According to DFT (r2SCAN), oxygen vacancy with incorporated fluorine near the interface between amorphous Al2O3 and the amorphous InGaZnO4 beneath it (1.4 Å into the amorphous Al2O3 from interface 2) (remark: one site in one model; a nearby site is lower; a lower state of another sort isn't counted; a lower structure may be missing; not checked against measurements) has a binding energy relative to interstitial F 4.2 Å into amorphous Al2O3, bound positive, Fermi level at the amorphous InGaZnO4 valence band edge of 1.88 eV, a binding energy of F relative to interstitial F at 4.2 Å into the amorphous Al2O3, positive for bound, EF at the a-InGaZnO4 midgap of 1.88 eV and a binding energy (positive if bound) relative to interstitial F 4.2 Å into the amorphous Al2O3, Fermi level at the CBM of amorphous InGaZnO4 of 1.88 eV.